* In4AlGaP6 (space group P1): PBEsol mean distance from Al to its 4 nearest neighbours 2.392 Å